## tetragonal mercury cadmium beryllium telluride (Hg2CdBe3Te6) (I-42d, no. 122)
r2SCAN+rVV10 results
enthalpy of formation: -0.36 eV/atom

## tetragonal tungsten indium arsenide (W17InAs2) (I-4m2, no. 119)
r2SCAN results
enthalpy of formation: 0.03 eV/atom

## triclinic zinc iodide (ZnI2) (P1, no. 1)
r2SCAN results
enthalpy of formation: -0.67 eV/atom
measured: ZnI2 (I41/acd): formation enthalpy = -49.231 kcal/mol (from solid iodine)

## SrAg35 (P-6m2)
r2SCAN results
enthalpy of formation: 0.01 eV/atom

## triclinic As9S7 (P1, no. 1)
r2SCAN+rVV10 results
enthalpy of formation: -0.12 eV/atom

## tetragonal Sr2ThIr8PbGe6Si2 (P4mm, no. 99)
r2SCAN results
enthalpy of formation: -0.67 eV/atom

## orthorhombic Y-In compound Y5In4 (Pnma, no. 62)
r2SCAN results
enthalpy of formation: -0.60 eV/atom

## orthorhombic ordered Hf0.5Zr0.5O2 (P2_12_12_1, no. 19)
r2SCAN results
enthalpy of formation: -3.76 eV/atom

## Rb2PtS (Cmcm)
HSE06 results
enthalpy of formation: -0.77 eV/atom

## cubic cadmium gold oxide (Cd2Au2O7) (Fd-3m, no. 227)
r2SCANh results
enthalpy of formation: -0.39 eV/atom

## tetragonal niobium nitride (Nb2N3) (P-4m2, no. 115)
r2SCAN results
enthalpy of formation: -1.11 eV/atom

## cubic Os3Ge4As3 (Im-3m, no. 229)
r2SCAN results
enthalpy of formation: -0.09 eV/atom